Relaxed structures from a DFT study of a Ga vacancy near the interface of HfO2 on GaAs(110)

They can include metastable forms and reference structures, such as a clean host or a free molecule. Learned potentials proposed many of the starting structures, and made any amorphous part.

A periodic cell (As48Ga47H4Hf39O78, net moment 1 μB), relaxed in r2SCAN:
216
Lattice="11.3358 0 0 0 12.0234 0 -0.0142 0.5917 27.5038" pbc="T T T"
Ga 8.078 2.364 0.042
As 7.162 0.096 0.06
As 6.713 4.391 0.224
As 1.272 0.087 0.34
Ga 2.95 1.948 0.438
As 1.524 3.968 0.402
Ga 8.434 6.077 0.558
Ga 2.629 10.036 0.609
Ga 8.85 10.392 0.613
As 7.438 8.313 0.695
Ga 2.666 6.072 0.77
As 1.224 8.016 0.828
Ga 5.909 0.158 2.218
As 9.543 2.849 2.208
As 4.357 2.074 2.441
Ga 5.637 4.169 2.436
As 4.355 10.221 2.357
Ga 0.384 3.951 2.458
As 9.746 5.402 2.477
As 4.346 6.218 2.499
Ga 5.754 8.222 2.503
Ga 0.271 11.804 2.496
As 10.156 9.96 2.611
As 7.156 0.155 4.351
Ga 8.462 2.227 4.373
As 1.466 8.215 4.425
Ga 2.941 10.179 4.4
Ga 8.618 10.225 4.45
As 1.526 0.191 4.514
Ga 3.019 2.128 4.482
As 1.604 4.138 4.507
As 6.965 4.147 4.513
Ga 8.464 6.061 4.503
Ga 2.898 6.242 4.47
As 7.194 8.183 4.469
As 9.955 2.177 6.344
Ga 5.757 0.153 6.374
Ga 0.049 4.168 6.416
As 9.97 6.174 6.43
Ga 0.052 8.196 6.429
As 4.32 10.18 6.431
Ga 0.033 0.164 6.483
As 4.311 2.123 6.534
Ga 5.622 4.173 6.524
As 4.28 6.22 6.51
Ga 5.754 8.182 6.457
As 9.966 10.185 6.498
Ga 8.535 2.183 8.36
As 1.486 4.185 8.393
Ga 8.547 6.184 8.443
Ga 2.867 10.2 8.434
As 7.15 12.174 8.383
Ga 2.853 2.148 8.501
As 7.109 4.186 8.466
Ga 2.87 6.21 8.511
As 1.451 8.19 8.471
As 7.132 8.196 8.478
Ga 8.577 10.181 8.514
As 1.427 12.19 8.509
As 9.993 2.204 10.34
Ga 5.693 12.19 10.35
Ga 0.084 4.199 10.374
As 9.954 6.173 10.445
As 4.259 2.155 10.499
Ga 5.647 4.182 10.454
As 4.274 6.212 10.53
Ga 0.067 8.15 10.513
Ga 5.667 8.232 10.452
As 4.218 10.214 10.467
As 10.01 10.161 10.525
Ga 0.037 12.204 10.559
As 7.285 12.19 12.221
Ga 8.509 2.28 12.256
As 1.538 4.174 12.338
As 7.046 4.199 12.444
Ga 8.402 6.22 12.353
As 7.037 8.233 12.455
Ga 8.577 10.128 12.507
Ga 2.75 10.21 12.496
Ga 2.922 2.135 12.595
As 1.462 8.12 12.561
Ga 2.979 6.153 12.661
As 1.379 12.235 12.65
Ga 5.675 12.112 13.945
Ga -0.005 4.506 14.149
As 10.028 2.344 14.205
As 9.676 6.247 14.407
Ga 11.178 8.205 14.416
As 4.164 10.233 14.414
Ga 5.698 4.172 14.523
Ga 5.661 8.255 14.51
As 4.347 2.076 14.577
Ga 11.127 12.231 14.633
As 9.794 10.199 14.683
As 4.312 6.195 14.756
H 8.975 2.404 15.291
O 1.174 5.084 15.411
O 6.487 11.689 15.602
H 6.617 8.489 15.721
O 7.022 4.142 15.951
O 0.397 8.037 16.317
O 0.071 0.723 16.515
Hf 4.364 11.941 16.629
Hf 8.325 5.634 16.732
Hf 1.55 6.274 16.829
O 8.656 7.914 17.204
O 9.066 3.842 17.303
Hf 10.235 9.085 17.338
O 6.52 6.321 17.419
Hf 7.236 11.637 17.391
O 3.069 1.202 17.471
O 5.842 1.212 17.471
O 2.722 10.764 17.48
Hf 10.377 2.343 17.646
Hf 6.914 2.884 17.611
O 3.218 7.507 17.629
O 8.512 1.338 17.662
O 2.874 4.935 17.705
O 5.079 3.799 17.845
O 5.366 10.532 17.789
O 8.984 10.686 17.818
O 0.207 5.542 18.028
Hf 4.625 5.961 17.994
Hf 1.283 12.199 18.064
O 1.066 2.474 18.202
Hf 3.191 3.038 18.378
Hf 3.689 9.311 18.487
O 8.7 5.972 18.738
O 0.064 10.426 18.689
Hf 7.41 7.596 18.915
O 10.789 0.944 19.134
O 10.607 7.95 19.059
O 5.266 7.793 19.22
O 7.248 11.823 19.494
O 7.154 3.235 19.645
Hf 10.533 5.939 19.635
Hf 9.317 11.697 19.63
O 10.408 3.474 19.676
O 2.143 9.077 19.875
O 7.686 9.307 19.858
O 1.913 0.685 19.988
O 4.323 2.157 20.029
O 2.227 3.769 20.043
O 4.91 5.259 19.963
O 4.181 10.396 20.221
Hf 0.708 2.419 20.446
Hf 0.153 9.151 20.384
Hf 6.265 10.497 20.638
O 7.238 6.853 20.815
Hf 8.767 3.405 20.93
Hf 5.514 3.475 20.941
O 8.927 1.264 20.99
O 0.653 6.417 21.025
O 10.128 10.601 21.105
Hf 3.48 0.593 21.235
O 9.39 5.299 21.218
Hf 5.243 6.826 21.245
Hf 2.24 5.185 21.548
O 3.275 7.083 21.461
O 5.416 12.119 21.605
O 10.026 8.05 21.71
Hf 3.109 9.184 21.762
O 5.276 8.853 21.873
O 0.148 1.291 22.098
O 0.879 3.707 22.12
O 7.198 4.358 22.098
O 4.081 4.279 22.206
O 1.124 8.932 22.248
O 7.527 10.861 22.333
O 2.865 1.878 22.571
Hf 8.163 6.289 22.566
O 3.034 11.081 22.568
O 5.919 2.331 22.683
Hf 9.189 9.583 22.773
Hf 9.653 0.915 22.89
O 9.307 3.015 22.862
Hf 0.185 7.274 23.092
O 5.844 6.53 23.161
O 7.725 8.28 23.339
O 1.746 5.904 23.368
Hf 6.249 12.282 23.398
O 9.977 6.055 23.597
Hf 0.941 2.417 23.757
O 10.02 11.156 23.822
Hf 4.2 3.038 23.926
Hf 5.779 8.673 23.918
O 7.889 1.162 24.048
Hf 7.554 3.209 23.976
O 3.525 8.884 23.972
O 10.241 8.603 24.228
O 5.552 10.622 24.324
O 4.574 0.952 24.461
O 7.775 5.346 24.46
O 10.711 1.457 24.633
Hf 3.409 11.357 24.569
O 3.979 5.047 24.697
O 1.722 12.439 24.691
O 2.424 3.206 24.854
O 0.174 4.229 24.91
O 5.884 3.541 24.996
Hf 5.766 5.705 25.162
O 0.88 7.266 25.192
Hf 9.792 5.088 25.343
Hf 2.033 5.261 25.265
O 0.952 9.869 25.34
Hf 11.301 11.661 25.41
O 5.701 7.641 25.563
Hf 2.533 8.535 25.75
O 8.765 3.394 25.767
Hf 10.747 8.568 26.149
O 3.418 10.325 26.34
O 3.161 6.735 26.373
O 9.729 6.744 26.561
O 10.048 10.443 26.637
H 3.971 2.415 26.782
H 6.561 8.86 26.97

A periodic cell (As48Ga47H4Hf39O78, net moment 1 μB), relaxed in r2SCAN:
216
Lattice="11.3358 0 0 0 12.0234 0 -0.0142 0.5917 27.5038" pbc="T T T"
As 7.082 0.08 0.014
Ga 8.205 2.249 0.109
As 1.272 0.11 0.305
As 6.91 4.365 0.288
Ga 2.841 2.044 0.427
As 1.34 4.042 0.468
Ga 8.731 10.323 0.526
Ga 2.636 10.105 0.594
Ga 8.574 6.1 0.731
As 7.376 8.269 0.654
Ga 2.568 6.08 0.831
As 1.2 8.126 0.909
Ga 5.856 0.161 2.172
As 9.818 2.163 2.189
Ga 0.039 0.188 2.391
As 4.303 2.109 2.414
Ga 11.243 4.131 2.441
Ga 5.662 4.151 2.388
As 4.332 10.235 2.354
As 4.328 6.209 2.484
As 10.121 6.311 2.542
Ga 5.727 8.229 2.484
As 10.083 10.171 2.531
As 7.121 0.14 4.302
Ga 8.526 2.139 4.277
As 1.419 8.229 4.322
As 1.453 0.212 4.414
Ga 2.917 2.164 4.426
As 7.082 4.145 4.391
As 1.457 4.161 4.376
Ga 8.557 6.113 4.372
Ga 2.838 6.204 4.431
Ga 8.577 10.144 4.432
Ga 2.872 10.211 4.353
As 7.137 8.16 4.474
Ga 5.715 0.141 6.325
As 9.934 2.182 6.318
Ga 0.029 0.177 6.422
As 4.29 2.158 6.445
Ga 0.041 4.178 6.369
Ga 5.687 4.165 6.403
As 4.265 6.192 6.449
As 9.932 6.172 6.415
Ga 0.022 8.171 6.375
Ga 5.693 8.188 6.439
As 4.256 10.189 6.399
As 9.951 10.193 6.46
Ga 8.514 2.18 8.324
As 7.114 12.178 8.341
Ga 2.861 2.153 8.449
As 1.465 4.18 8.363
As 7.086 4.188 8.421
Ga 8.524 6.185 8.422
As 1.438 8.18 8.418
Ga 2.839 10.199 8.414
Ga 2.869 6.188 8.467
As 7.097 8.199 8.45
Ga 8.55 10.177 8.476
As 1.413 12.201 8.467
As 9.969 2.203 10.313
Ga 5.676 12.184 10.328
Ga 0.069 4.193 10.35
Ga 5.633 4.179 10.422
As 9.932 6.171 10.427
Ga 5.651 8.232 10.437
As 4.194 10.214 10.449
As 4.242 2.155 10.47
As 4.257 6.212 10.501
Ga 0.053 8.141 10.475
As 9.994 10.162 10.488
Ga 0.026 12.207 10.524
Ga 8.494 2.278 12.238
As 7.271 12.184 12.201
As 1.518 4.175 12.323
Ga 8.389 6.216 12.345
As 7.026 4.198 12.425
As 7.024 8.234 12.441
As 1.442 8.12 12.537
Ga 8.574 10.124 12.49
Ga 2.734 10.21 12.484
Ga 2.909 2.133 12.576
Ga 2.966 6.152 12.634
As 1.359 12.236 12.63
Ga 5.67 12.105 13.937
Ga 11.319 4.501 14.146
As 10.009 2.341 14.192
As 9.66 6.242 14.404
Ga 11.167 8.197 14.412
As 4.149 10.233 14.404
Ga 5.687 4.17 14.523
Ga 5.642 8.248 14.498
As 4.338 2.069 14.561
Ga 11.114 12.232 14.632
As 4.286 6.192 14.737
As 9.785 10.195 14.677
H 8.954 2.407 15.276
O 1.149 5.065 15.426
O 6.479 11.691 15.6
H 6.602 8.472 15.707
O 7.01 4.139 15.956
O 0.388 8.027 16.316
O 0.07 0.731 16.518
Hf 4.357 11.939 16.628
Hf 8.317 5.632 16.743
Hf 1.552 6.263 16.833
O 8.652 7.898 17.22
O 9.059 3.836 17.307
Hf 10.231 9.07 17.348
O 6.515 6.312 17.438
Hf 7.228 11.631 17.391
O 3.069 1.204 17.476
O 5.839 1.21 17.473
O 2.719 10.763 17.491
Hf 6.909 2.882 17.624
O 3.224 7.501 17.64
O 8.511 1.331 17.679
Hf 10.375 2.343 17.658
O 2.876 4.93 17.717
O 5.359 10.524 17.777
O 8.975 10.672 17.814
O 5.077 3.797 17.857
Hf 4.626 5.954 18.03
O 0.217 5.549 18.05
Hf 1.282 12.202 18.071
O 1.067 2.477 18.215
Hf 3.193 3.034 18.398
Hf 3.693 9.307 18.494
O 0.053 10.426 18.698
O 8.701 5.959 18.755
Hf 7.407 7.579 18.945
O 10.793 0.941 19.14
O 10.607 7.947 19.075
O 5.267 7.772 19.245
O 7.244 11.801 19.496
Hf 9.319 11.689 19.624
O 7.145 3.23 19.663
O 10.406 3.473 19.683
Hf 10.537 5.937 19.656
O 2.142 9.079 19.884
O 7.69 9.292 19.88
O 1.922 0.688 19.995
O 4.33 2.157 20.048
O 4.913 5.243 19.991
O 2.236 3.766 20.067
O 4.201 10.368 20.23
Hf 0.151 9.152 20.401
Hf 0.708 2.421 20.455
Hf 6.274 10.486 20.662
O 7.24 6.84 20.846
Hf 8.764 3.4 20.942
O 8.925 1.255 20.985
Hf 5.518 3.463 20.98
O 0.656 6.405 21.054
O 10.122 10.601 21.112
O 9.397 5.292 21.241
Hf 3.481 0.6 21.254
Hf 5.247 6.8 21.288
O 3.277 7.073 21.475
Hf 2.24 5.178 21.584
O 5.417 12.113 21.619
O 10.03 8.044 21.727
Hf 3.113 9.171 21.767
O 5.279 8.831 21.901
O 0.154 1.286 22.1
O 0.869 3.705 22.131
O 7.207 4.346 22.125
O 4.096 4.293 22.256
O 1.127 8.927 22.259
O 7.53 10.858 22.348
O 2.879 1.883 22.59
Hf 8.174 6.273 22.597
O 3.044 11.071 22.572
O 5.92 2.323 22.715
Hf 9.187 9.574 22.786
Hf 9.658 0.895 22.881
O 9.311 2.993 22.864
Hf 0.192 7.267 23.117
O 5.859 6.507 23.203
O 1.758 5.898 23.408
O 7.725 8.272 23.37
Hf 6.248 12.277 23.415
O 9.986 6.053 23.633
Hf 0.931 2.422 23.768
O 10.029 11.146 23.819
Hf 5.775 8.651 23.944
Hf 4.209 3.046 23.975
Hf 7.586 3.187 24.018
O 3.513 8.858 23.984
O 7.9 1.14 24.059
O 10.243 8.603 24.241
O 5.542 10.609 24.319
O 4.577 0.956 24.492
O 7.801 5.326 24.492
O 10.702 1.451 24.631
Hf 3.406 11.372 24.572
O 1.711 12.435 24.671
O 3.994 5.048 24.809
O 2.414 3.217 24.854
O 0.173 4.225 24.922
O 5.908 3.53 25.027
Hf 5.809 5.682 25.22
O 0.881 7.282 25.216
Hf 2.023 5.26 25.324
Hf 9.801 5.087 25.395
O 0.954 9.873 25.386
Hf 11.297 11.669 25.421
O 5.655 7.618 25.59
O 8.798 3.363 25.792
Hf 2.543 8.554 25.754
Hf 10.732 8.566 26.16
O 3.434 10.338 26.334
O 3.099 6.767 26.461
O 9.753 6.756 26.591
O 10.004 10.441 26.612
H 3.896 2.626 26.789
H 6.47 8.853 26.956

A periodic cell (As48Ga47H4Hf39O78, charge +1), relaxed in r2SCAN:
216
Lattice="11.3358 0 0 0 12.0234 0 -0.0142 0.5917 27.5038" pbc="T T T"
Ga 8.184 2.246 0.087
As 1.198 0.124 0.331
As 6.923 4.38 0.265
Ga 2.887 2.006 0.42
As 1.304 3.871 0.426
Ga 2.924 10.539 0.523
Ga 8.546 6.141 0.643
As 7.383 8.3 0.606
Ga 8.693 10.428 0.563
Ga 2.409 5.898 1.076
As 0.666 7.564 1.878
Ga 5.896 0.206 2.187
As 9.764 2.09 2.173
Ga 11.236 0.11 2.437
As 4.322 2.093 2.404
Ga 5.695 4.142 2.388
Ga 5.747 8.149 2.439
As 4.385 10.198 2.376
Ga 11.311 3.905 2.457
As 4.343 6.144 2.491
As 10.133 6.052 2.472
As 10.06 10.045 2.498
As 1.477 8.089 4.223
As 7.077 0.167 4.343
Ga 8.514 2.14 4.298
Ga 2.828 10.195 4.315
As 1.425 0.179 4.383
Ga 2.93 2.113 4.431
As 1.488 4.099 4.386
As 7.162 4.187 4.356
As 7.14 8.227 4.438
Ga 8.556 10.265 4.357
Ga 2.927 6.12 4.481
Ga 8.56 6.231 4.455
As 9.943 2.146 6.315
Ga 11.316 8.172 6.321
Ga 5.666 12.158 6.336
Ga 0.04 0.151 6.426
As 4.305 2.159 6.441
Ga 0.053 4.128 6.372
Ga 5.737 4.162 6.394
As 9.963 6.14 6.428
Ga 5.697 8.18 6.422
As 4.226 10.153 6.356
As 9.937 10.187 6.399
As 4.311 6.156 6.479
Ga 8.52 2.152 8.326
As 1.44 8.167 8.347
As 7.114 12.15 8.321
Ga 2.866 2.159 8.442
As 1.467 4.172 8.366
As 7.109 4.16 8.42
Ga 8.517 6.175 8.428
As 7.103 8.189 8.43
Ga 2.835 10.187 8.397
Ga 8.564 10.164 8.445
Ga 2.87 6.181 8.468
As 1.429 12.193 8.457
As 9.974 2.187 10.313
Ga 0.063 4.184 10.349
Ga 5.681 12.169 10.308
Ga 5.635 4.171 10.414
As 9.937 6.164 10.419
Ga 0.059 8.137 10.428
Ga 5.656 8.225 10.421
As 4.198 10.199 10.428
As 4.253 2.142 10.46
As 4.262 6.202 10.495
As 10.004 10.153 10.464
Ga 0.033 12.2 10.512
Ga 8.49 2.269 12.232
As 7.275 12.172 12.185
As 1.518 4.169 12.322
Ga 8.391 6.215 12.336
As 7.03 4.194 12.421
As 7.025 8.227 12.431
As 1.447 8.114 12.505
Ga 8.579 10.115 12.466
Ga 2.745 10.202 12.469
Ga 2.909 2.129 12.559
Ga 2.966 6.149 12.623
As 1.37 12.226 12.616
Ga 5.671 12.098 13.916
Ga 11.319 4.492 14.145
As 10.008 2.333 14.192
As 9.666 6.242 14.396
Ga 11.175 8.199 14.387
As 4.148 10.231 14.404
As 4.343 2.064 14.548
Ga 5.685 4.172 14.514
Ga 5.646 8.248 14.49
Ga 11.131 12.231 14.611
As 4.28 6.193 14.74
As 9.796 10.196 14.667
H 8.957 2.38 15.283
O 1.126 5.035 15.457
O 6.483 11.708 15.59
H 6.608 8.464 15.702
O 7.007 4.153 15.965
O 0.398 8.03 16.309
O 0.083 0.752 16.519
Hf 4.363 11.973 16.602
Hf 8.321 5.639 16.727
Hf 1.566 6.274 16.813
O 8.661 7.915 17.212
O 9.069 3.852 17.299
Hf 10.238 9.087 17.321
O 6.525 6.33 17.45
Hf 7.227 11.642 17.375
O 3.089 1.232 17.487
O 5.857 1.232 17.463
O 2.719 10.793 17.477
Hf 10.389 2.36 17.627
Hf 6.919 2.902 17.633
O 3.242 7.521 17.636
O 8.537 1.341 17.708
O 2.891 4.948 17.718
O 5.367 10.548 17.77
O 8.97 10.681 17.806
O 5.095 3.82 17.886
Hf 4.633 5.977 18.029
O 0.261 5.586 18.082
Hf 1.298 12.237 18.065
O 1.082 2.512 18.215
Hf 3.207 3.063 18.404
Hf 3.695 9.338 18.463
O 8.72 5.974 18.75
O 0.044 10.467 18.695
Hf 7.431 7.596 18.93
O 10.815 0.986 19.141
O 10.605 7.978 19.075
O 5.278 7.786 19.255
O 7.252 11.829 19.489
Hf 9.331 11.733 19.583
O 7.146 3.258 19.683
O 10.408 3.513 19.679
Hf 10.546 5.964 19.656
O 2.13 9.105 19.866
O 7.681 9.304 19.889
O 1.934 0.722 20.002
O 4.876 5.266 20.026
O 4.339 2.192 20.077
O 2.251 3.792 20.084
O 4.205 10.369 20.207
Hf 0.707 2.461 20.432
Hf 0.141 9.195 20.384
Hf 6.268 10.519 20.627
O 7.25 6.856 20.845
Hf 8.776 3.42 20.938
O 8.934 1.283 20.987
Hf 5.523 3.503 21.003
O 0.661 6.434 21.081
O 10.107 10.643 21.096
Hf 3.474 0.662 21.272
O 9.405 5.315 21.252
Hf 5.258 6.855 21.263
O 3.28 7.111 21.489
Hf 2.268 5.213 21.591
O 5.408 12.129 21.613
O 10.024 8.078 21.726
Hf 3.103 9.206 21.724
O 5.27 8.872 21.917
O 0.16 1.334 22.095
O 0.844 3.767 22.114
O 7.216 4.358 22.136
O 4.091 4.308 22.324
O 1.119 8.97 22.261
O 7.523 10.874 22.342
O 2.838 1.918 22.627
Hf 8.18 6.289 22.591
O 3.066 11.1 22.553
O 5.91 2.335 22.73
Hf 9.175 9.622 22.751
Hf 9.674 0.916 22.87
O 9.327 3.017 22.879
Hf 0.203 7.273 23.085
O 5.866 6.536 23.197
O 1.777 5.918 23.427
O 7.74 8.297 23.405
Hf 6.259 12.293 23.397
O 9.982 6.107 23.645
Hf 0.896 2.518 23.731
O 10.068 11.161 23.799
Hf 5.801 8.667 23.925
O 7.911 1.153 24.039
Hf 4.178 3.056 24.013
Hf 7.574 3.196 24.003
O 3.473 8.933 23.966
O 10.243 8.657 24.233
O 5.564 10.618 24.328
O 4.566 0.957 24.47
O 7.801 5.344 24.486
Hf 3.459 11.335 24.54
O 10.74 1.456 24.648
O 1.718 12.256 24.713
O 2.378 3.245 24.864
O 0.151 4.261 24.887
O 5.886 3.586 25.008
O 3.942 5.119 24.959
Hf 5.795 5.711 25.212
O 0.868 7.309 25.206
Hf 9.767 5.089 25.38
Hf 1.966 5.299 25.379
Hf 11.286 11.69 25.449
O 5.453 7.641 25.562
Hf 2.586 8.545 25.699
O 8.788 3.355 25.766
O 0.953 9.782 25.786
Hf 10.641 8.6 26.101
O 3.432 10.301 26.392
O 9.762 6.751 26.58
O 9.932 10.454 26.577
H 3.893 2.493 26.74
O 2.863 6.897 26.724
H 6.475 8.779 26.91
As 6.995 0.692 27.463

A periodic cell (As48Ga47H4Hf39O78, charge +1), relaxed in r2SCAN:
216
Lattice="11.3358 0 0 0 12.0234 0 -0.0142 0.5917 27.5038" pbc="T T T"
Ga 8.097 2.365 0.043
As 7.25 0.071 0.142
As 6.714 4.378 0.224
As 1.28 0.073 0.34
Ga 2.969 1.915 0.439
As 1.556 3.941 0.408
Ga 8.454 6.043 0.557
Ga 2.64 10.019 0.603
Ga 8.902 10.303 0.619
As 7.452 8.274 0.705
Ga 2.675 6.059 0.753
As 1.233 8.005 0.829
Ga 5.916 0.134 2.237
As 9.556 2.834 2.207
Ga 5.642 4.163 2.428
As 4.355 10.213 2.366
As 4.372 2.066 2.453
Ga 0.406 3.946 2.453
As 9.767 5.387 2.483
As 4.342 6.219 2.498
Ga 5.756 8.219 2.505
Ga 0.325 11.796 2.509
As 10.198 9.938 2.669
As 7.176 0.153 4.362
Ga 8.469 2.229 4.367
Ga 2.855 6.263 4.433
As 1.393 8.253 4.365
Ga 2.934 10.164 4.413
As 1.545 0.197 4.538
Ga 3.032 2.134 4.488
As 1.606 4.139 4.512
As 6.966 4.155 4.509
Ga 8.481 6.056 4.505
As 7.198 8.173 4.471
Ga 8.63 10.197 4.483
As 9.95 2.191 6.346
Ga 5.764 0.153 6.38
Ga 0.048 4.177 6.417
As 9.978 6.189 6.434
Ga 0.072 8.208 6.418
As 4.325 10.186 6.437
Ga 0.03 0.17 6.489
As 4.317 2.133 6.539
Ga 5.611 4.186 6.507
As 4.254 6.247 6.484
Ga 5.754 8.187 6.455
As 9.966 10.193 6.534
Ga 8.522 2.196 8.354
As 1.483 4.194 8.391
Ga 8.547 6.199 8.44
Ga 2.869 10.21 8.436
As 7.14 12.191 8.395
Ga 2.854 2.159 8.506
As 7.093 4.213 8.458
Ga 2.867 6.215 8.497
As 1.453 8.207 8.477
As 7.125 8.208 8.481
Ga 8.564 10.195 8.534
As 1.424 12.205 8.516
As 9.979 2.225 10.334
Ga 0.078 4.213 10.37
Ga 5.637 4.197 10.45
As 9.946 6.189 10.442
Ga 5.683 12.209 10.362
As 4.251 2.174 10.504
As 4.262 6.231 10.524
Ga 0.055 8.168 10.51
Ga 5.658 8.243 10.451
As 4.211 10.233 10.475
As 9.997 10.18 10.538
Ga 0.029 12.217 10.562
As 7.273 12.208 12.228
Ga 8.497 2.298 12.254
As 1.525 4.191 12.332
Ga 8.391 6.236 12.349
As 7.033 4.22 12.439
As 7.024 8.251 12.458
Ga 8.564 10.146 12.52
Ga 2.733 10.225 12.495
Ga 2.913 2.155 12.601
As 1.449 8.137 12.557
Ga 2.965 6.167 12.654
As 1.367 12.257 12.654
Ga 5.659 12.132 13.949
Ga 11.318 4.519 14.144
As 10.015 2.36 14.197
As 9.664 6.262 14.4
Ga 11.166 8.219 14.417
As 4.148 10.25 14.409
Ga 5.685 4.189 14.524
Ga 5.64 8.267 14.507
As 4.333 2.097 14.582
Ga 11.111 12.244 14.638
As 4.292 6.211 14.745
As 9.78 10.212 14.685
H 8.957 2.428 15.278
O 1.163 5.099 15.4
O 6.463 11.69 15.605
H 6.594 8.507 15.718
O 7.011 4.153 15.945
O 0.389 8.045 16.31
O 0.065 0.733 16.509
Hf 4.362 11.939 16.639
Hf 8.316 5.642 16.73
Hf 1.546 6.277 16.827
O 8.65 7.916 17.2
O 9.059 3.848 17.297
Hf 10.231 9.085 17.342
O 6.511 6.328 17.418
Hf 7.239 11.648 17.387
O 3.063 1.202 17.469
O 5.837 1.218 17.471
O 2.717 10.763 17.482
O 8.505 1.345 17.645
Hf 10.371 2.35 17.648
Hf 6.911 2.89 17.607
O 3.214 7.506 17.632
O 2.872 4.934 17.692
O 5.076 3.804 17.849
O 5.363 10.535 17.799
O 8.983 10.69 17.814
O 0.205 5.542 18.024
Hf 4.62 5.961 18.002
Hf 1.276 12.203 18.06
O 1.061 2.472 18.201
Hf 3.186 3.038 18.373
Hf 3.684 9.311 18.489
O 8.697 5.975 18.734
O 0.058 10.426 18.692
Hf 7.408 7.6 18.915
O 10.781 0.942 19.129
O 10.606 7.948 19.056
O 5.264 7.797 19.225
O 7.252 11.824 19.489
O 7.155 3.233 19.642
Hf 10.53 5.937 19.631
Hf 9.319 11.687 19.633
O 10.404 3.47 19.672
O 2.141 9.072 19.876
O 7.693 9.31 19.858
O 1.908 0.682 19.986
O 4.317 2.154 20.027
O 2.223 3.767 20.037
O 4.901 5.26 19.966
O 4.173 10.399 20.224
Hf 0.705 2.415 20.444
Hf 0.153 9.149 20.384
Hf 6.262 10.496 20.626
O 7.239 6.851 20.814
Hf 8.765 3.398 20.929
Hf 5.511 3.471 20.934
O 8.928 1.258 20.994
O 0.652 6.41 21.025
O 10.131 10.598 21.11
Hf 3.479 0.584 21.228
O 9.39 5.292 21.214
Hf 5.244 6.831 21.243
Hf 2.245 5.179 21.541
O 3.275 7.08 21.465
O 5.419 12.118 21.595
O 10.026 8.043 21.707
Hf 3.109 9.181 21.762
O 5.278 8.855 21.872
O 0.15 1.284 22.099
O 0.887 3.697 22.122
O 7.197 4.352 22.095
O 4.079 4.265 22.203
O 1.124 8.927 22.25
O 7.527 10.854 22.326
O 2.869 1.863 22.576
Hf 8.164 6.281 22.561
O 3.039 11.076 22.571
O 5.924 2.326 22.681
Hf 9.188 9.577 22.769
Hf 9.656 0.911 22.893
O 9.308 3.01 22.867
Hf 0.188 7.263 23.08
O 5.845 6.526 23.16
O 7.729 8.272 23.337
O 1.748 5.895 23.364
Hf 6.255 12.273 23.387
O 9.981 6.046 23.591
Hf 0.953 2.403 23.754
O 10.021 11.147 23.826
Hf 4.204 3.028 23.921
Hf 5.788 8.671 23.915
Hf 7.547 3.2 23.969
O 3.534 8.881 23.972
O 7.889 1.155 24.054
O 10.242 8.591 24.227
O 5.562 10.618 24.327
O 4.586 0.946 24.463
O 7.776 5.334 24.457
O 10.721 1.447 24.635
Hf 3.422 11.352 24.567
O 3.981 5.041 24.685
O 1.728 12.424 24.699
O 2.433 3.193 24.862
O 0.183 4.218 24.913
O 5.884 3.535 25
Hf 5.768 5.702 25.149
O 0.888 7.253 25.192
Hf 9.795 5.07 25.329
Hf 2.039 5.249 25.254
O 0.96 9.852 25.34
Hf 11.307 11.646 25.4
O 5.71 7.637 25.563
Hf 2.545 8.528 25.741
O 8.765 3.381 25.775
Hf 10.763 8.537 26.134
O 3.426 10.317 26.342
O 3.17 6.724 26.37
O 9.742 6.716 26.562
O 10.067 10.417 26.647
H 4.001 2.368 26.798
H 6.602 8.841 26.961
